Calculations on HgTl2PbCl4 (C2/m, no. 12) with LDA yield a formation energy from the elements of -1.00 eV atom⁻¹.
Calculations on GaAlNP (P3m1, no. 156) with PET-OMat-S (machine-learned potential) yield a cell volume per atom of 15.9 Å³ per atom.